First-principles data

Within r2SCAN meta-GGA, an In(Si) center in Al6CoSi2 in P31m (site fraction 1/12) is found to have a DOS near EF (about ±0.4 eV) of 0.240 states/eV per atom. Within TPSS, a neutral V(Rh) center (4-fold site) in Rh6LaSi3Sb in P-6m2 (33-site supercell) is found to have a DOS near EF (about ±0.4 eV) of 0.426 states/eV per atom. Within HSE06 hybrid DFT, a neutral Zn(Rh) center (6-fold site) in Zn2Rh2Sr in I4/mmm (30-site supercell) (remark: doubtful: the average over energy may be far from the value at the Fermi level itself, and can even change the other way) is found to have a DOS near EF (about ±0.4 eV) of 0.346 states/eV per atom. Within r2SCAN meta-GGA, a neutral P(As) center (site 1 of 2) in Sc6As3PS2 in C2/m (36-site supercell) is found to have a DOS near EF (about ±0.4 eV) of 0.298 states/eV per atom.